Calculated properties

Zn2Si5O12 [P212121]
functional: DFT (r2SCAN)
static dielectric constant: 4.8

Lu2Cu3Zn8Al6 [R-3m]
functional: DFT (r2SCAN)
net magnetic moment μ: 0.00 Bohr magnetons per atom

pyrochlore scandium digermanate
functional: hybrid DFT (HSE06)
theoretical minimum direct band gap: 5.74 eV
theoretical band gap with SOC: 5.63 eV

NiRhTeO6 [P42nm]
functional: Boltzmann equation in r2SCAN+U
remark: without scattering by spins
ratio of maximum to minimum directional lattice thermal conductivity at room temperature from the Boltzmann transport equation with r2SCAN+U: 1.38
r2SCAN+U BTE phonon thermal conductivity κph in the direction of poorest heat conduction at room temperature: 25.46 W/(m·K)
r2SCAN+U direction-averaged lattice thermal conductivity κL at room temperature: 28.7 W/(m·K)